Calculated properties

Task: estimate the r2SCAN result for RhSnSr [C2/m].
Answer: average Bader charge of Sr 1.37 e, average Bader charge of Rh -1.04 e and average Bader charge of Sn -0.33 e

Task: estimate the r2SCAN result for FrRb2PtO4 [Immm].
Answer: me* along b 6.6 m₀

Q: What does r²SCAN+rVV10 give for CeRb₃Sc₃Se₈ [R3̄m]?
A: The energy above hull (E_hull) is 16 meV per atom, the cohesive energy per atom is 4.60 eV per atom and the mass density is 4.38 g/cc.

Q: What does r²SCAN + SOC give for Zr2Sb2S7 [Imm2]?
A: The SOC-induced valence-band spin splitting is 5 meV, the VB spin-splitting coefficient α is 0.24 eV Å, the conduction-band spin splitting is 0.00 meV and the conduction-band spin-splitting coefficient α is 0.08 eV Å.

Q: What does r2SCAN give for Li4InSbO6 [C2]?
A: The electron effective mass for density of states calculations is 0.46 m₀, the NC (300 K) is 7.8e+18 cm⁻³, the energy difference between the first and second conduction bands is 3.12 eV, the hole effective mass mh* is 2.5 m₀, the DOS effective mass m*_DOS (holes) is 5.4 m₀ and the valence band effective density of states Nv at 300 K is 3.2e+20 cm⁻³.

Task: estimate the r²SCAN + SOC result for CaHf₁₅O₃₁ [P1].
Answer: r2SCAN band gap with spin-orbit coupling 3.93 eV

Q: What does r2SCAN give for In₄MgSn [P6̄m2]?
A: The real part of the dielectric function at 633 nm is -43 and the imaginary part of the dielectric function at 633 nm is 16.

Q: What does r2SCAN give for BaO₆Sc₄ [Cmcm]?
A: The λ_dip (reflectance) is 470 nm and the R_min at the reflectivity dip is 4 %.

Task: estimate the r2SCAN result for PdSbY [P6₃mc].
Answer: intensity reflection coefficient at 450 nm 50 %, intensity reflection coefficient at 550 nm 46 %, intensity reflection coefficient at 633 nm 45 % and intensity reflection coefficient at 650 nm 45 %

Task: estimate the HSE06 result for Br₃Cl₂FK₆ [C2/m].
Answer: theoretical minimum direct band gap 5.68 eV, theoretical energy gap including spin-orbit interaction 5.52 eV and theoretical direct band gap with SOC 5.52 eV

Q: What does r2SCAN give for Br₂Ca₂Cu₃O₄ [I4/mmm]?
A: The valence band effective density of states Nv at 300 K is 7e+19 cm⁻³, the E(VB) − E(VB−1) in the spin channel of the valence-band maximum is 0.76 eV and the absolute energy difference between the majority- and minority-spin VBMs is 0.17 eV.

Q: What does r²SCAN+rVV10 give for Sn2Se3 [P-3m1]?
A: The ⟨V_Bader⟩(Sn) is 19.8 Å³ and the ⟨V_Bader⟩(Se) is 30.3 Å³.

Q: What does r²SCAN+U give for LiCaVF6 [P312]?
A: The VBM offset between the two spin channels is 3.53 eV and the CBM offset between the two spin channels is 1.23 eV.

Q: What does r²SCAN shifted to the HSE06 gap give for AlLa₅O₁₃Si₂ [Pm]?
A: The direct absorption edge (α = 1 μm⁻¹) is 6.39 eV, the theoretical absorption edge offset above Eg is 0.27 eV, the direct absorption edge (α = 10 μm⁻¹) is 6.85 eV, the direct contribution to the absorption coefficient at 589 nm is 0.00 per μm and the maximum theoretical PV efficiency for a 0.5-micrometer-thick absorber (direct absorption only) is 0.0 %.

Q: What does r²SCAN+rVV10 give for C8H28AgBiBr8N4 [P-1]?
A: The minimum nitrogen–hydrogen bond distance d_min is 1.02 Å, the minimum carbon–hydrogen bond distance d_min is 1.09 Å, the minimum hydrogen–bromine bond distance d_min is 2.28 Å, the minimum silver–bromine bond distance d_min is 2.64 Å and the minimum bismuth–bromine bond distance d_min is 2.85 Å.

Q: What does r²SCAN+rVV10 give for the 151Eu Mössbauer spectrum of KEuS2 [R-3m]?
A: The Eu Mössbauer shift δ (w.r.t. EuF₃) is -1.9 mm/s.

Q: What does r2SCAN give for InNSc₂Ti [P4/mmm]?
A: The occupation n_5p per In atom is 2.8, the centroid of the occupied In 5p PDOS (EF = 0) is -2.25 eV, the occupation n_2p per N atom is 4.2 and the centroid of the occupied N 2p PDOS (EF = 0) is -4.76 eV.

Task: estimate the r2SCAN result for Ni₃Y₂Zn [Fmmm].
Answer: N(EF) 0.75 per eV per atom

Task: estimate the r2SCAN result for UB₁₂ (uranium dodecaboride) [Fm3̄m].
Answer: U-6d N(EF) per eV per U atom 0.10, U-5f N(EF) per eV per U atom 2.03 and B-2p N(EF) per eV per B atom 0.083

Q: What does r²SCAN+U give for FeHfO₁₂S₃ [Cc]?
A: The electron effective mass for density of states calculations is 7.3 m₀, the NC (300 K) is 4.9e+20 cm⁻³, the spacing of the two lowest conduction bands in the spin channel of the CBM is 0.01 eV, the DOS effective mass m*_DOS (holes) is 25 m₀, the valence band effective density of states Nv at 300 K is 3.1e+21 cm⁻³ and the E(VB) − E(VB−1) in the spin channel of the valence-band maximum is 1.77 eV.

Task: estimate the r²SCAN+rVV10 result for Cs₂Hg₆S₇ [P4₂nm].
Answer: occupation n_5p per Cs atom 6.0, normalized first moment of the occupied Cs 5p projected density of states about the VBM -8.07 eV, occupation n_5d per Hg atom 9.9, normalized first moment of the occupied Hg 5d projected density of states about the VBM -6.42 eV, occupation n_3p per S atom 5.0 and normalized first moment of the occupied S 3p projected density of states about the VBM -2.25 eV

Task: estimate the r2SCAN result for Ge₄La₂Pd₃Pt [P4̄m2].
Answer: bulk modulus B 120 GPa

Q: What does r2SCAN give for K₂O₄PuSc [P2/m]?
A: The magnetic moment is 0.00 μB/atom.

Task: estimate the r2SCAN result for AlGa₂Zr [P4/mmm].
Answer: interband contribution to ε2 at 3 eV 19 and interband contribution to ε2 at 5 eV 13

Task: estimate the r²SCAN+rVV10 result for C9H16Cl2NO8Pr [P-1] (remark: 4f levels left out).
Answer: energy above hull (E_hull) 125 meV per atom and mass density 2.14 g/cc

Task: estimate the r²SCAN+rVV10 shifted to the HSE06 gap result for C₁₀H₂₄AlNO [P1̄].
Answer: n (λ = 589 nm, E nearly ⊥ ab) 1.61, n (λ = 589 nm, E at 35° to a) 1.62 and n(589 nm) at 7° from the b axis 1.63

Q: What does r2SCAN give for CuFe₂Rh [Cmmm]?
A: The occupation n_3d per Fe atom is 6.6, the centroid of the occupied Fe 3d PDOS (EF = 0) is -3.17 eV, the occupation n_4d per Rh atom is 8.4, the centroid of the occupied Rh 4d PDOS (EF = 0) is -2.96 eV, the occupation n_3d per Cu atom is 9.7 and the centroid of the occupied Cu 3d PDOS (EF = 0) is -3.17 eV.

Task: estimate the HSE06 result for EuO₈RbSe₂ [C2/m].
Answer: theoretical minimum direct band gap 3.47 eV

Q: What does r²SCAN+U shifted to the HSE06 gap give for B₄Ho₂NiO₁₀ [P2₁/c] (remark: 4f levels left out)?
A: The direct absorption edge (α = 1 μm⁻¹) is 5.72 eV, the theoretical absorption edge offset above Eg is 0.46 eV, the direct absorption edge (α = 10 μm⁻¹) is 6.22 eV, the direct contribution to the absorption coefficient at 589 nm is 0.00 per μm and the maximum theoretical PV efficiency for a 0.5-micrometer-thick absorber (direct absorption only) is 0.0 %.

Task: estimate the r2SCAN result for AgMg₂Nb₂O₈ [P1̄].
Answer: theoretical VBM–CBM gap 0.77 eV

Q: What does r²SCAN+rVV10 give for Ag₂GeMnTe₄ [I4̄2m]?
A: The average Bader charge of Ag is 0.13 e, the average Bader charge of Mn is 0.96 e, the average Bader charge of Ge is 0.48 e and the average Bader charge of Te is -0.42 e.

Q: What does r2SCAN give for Ba2Zn4SnSi3 [P-4m2]?
A: The mean imaginary dielectric constant ε₂ due to interband transitions at wavelengths of 800 to 2500 nm is 19.